| Compound | Symmetry | Method | Remark | Formation energy [eV per atom] | expt. |
|---|---|---|---|---|---|
| ZrTi3Ta6Si8 (zirconium titanium tantalum silicide) | P1, triclinic | GGA-PBEsol | - | -0.8 | - |
| Ga4 S1 Se3 | C2/m, monoclinic | PBEsol+D3(BJ) | doubtful: it includes the strain energy of another functional's geometry | -0.6 | - |
| Ba-Ag-Zn compound Ba5AgZn4 | P4/mmm, tetragonal | PET-OMat-S (machine-learned potential) | - | -0.2 | - |
| MoCoSi (molybdenum cobalt silicide) | Pnma, orthorhombic | r2SCAN+rVV10 | - | -0.4 | - |
| AsO2 | Pnma | r2SCAN+D3(BJ) | - | -1.3 | As2O4 (phase not stated): formation enthalpy = -734.3 kJ/mol, or -1.2684 eV/atom (298 K) |
| As1 Hf2 P1 | P6_3/mmc, hexagonal | r2SCAN-L | doubtful: it includes the strain energy of another functional's geometry | -1.3 | - |
| Ba-Mn-Al-In compound Ba2Mn2Al5In | I4/mmm, tetragonal | GGA-PBEsol | - | -0.2 | - |
| Se5 Sr4 Te3 | P1, triclinic | MACE-MPA-0 (machine-learned potential) | - | -1.2 | - |